In the lab, PbO (P4/nmm) shows a band gap of 1.92 eV (α-PbO litharge, tetragonal).
Q: What does revTPSS give for α-lead monoxide?
A: The calculated electronic band gap is 1.19 eV.

Q: What does MS2 give for PbHf2SiO8 (space group P2, no. 3)?
A: The calculated electronic band gap is 2.39 eV.